First-principles data

Crystal; Symmetry; Case; Method; Remark; Result
4H-carborundum; -; Ga diffusing interstitially, path: the lowest for long-range travel within one plane, charge +1; GGA-PBEsol; "a rival form or path lies close; not checked against measurements"; "migration volume (positive if pressure raises the barrier) 1.9 Å³; slope of the migration barrier with tensile biaxial strain in the (001) plane -22 meV/%; slope of the migration barrier with tensile strain under uniaxial stress along [100] (minimum over orientations) -26 meV/%; slope of the migration barrier with tensile strain under uniaxial stress along [100] (maximum over orientations) 19 meV/%"
elemental ruthenium; -; vacancy-mediated Mo diffusion on the Ru sublattice, path: the lowest for long-range travel; RPBE; "a rival form or path lies close; the same calculation in PBEsol missed its lab check"; "migration volume (positive if pressure raises the barrier) 3.0 Å³; slope of the migration barrier with tensile biaxial strain in the (001) plane -70 meV/%; slope of the migration barrier with tensile strain under uniaxial stress along [100] (minimum over orientations) -57 meV/%; slope of the migration barrier with tensile strain under uniaxial stress along [100] (maximum over orientations) 27 meV/%"
o-hafnium(IV) oxide; Pca21; Pd diffusing interstitially, path: the lowest for long-range travel along one line, charge +2; r²SCAN; "a rival form or path lies close; not checked against measurements"; "migration volume (positive if pressure raises the barrier) 5.6 Å³; slope of the migration barrier with tensile biaxial strain in the (001) plane -64 meV/%; slope of the migration barrier with tensile strain under uniaxial stress along [100] -33 meV/%"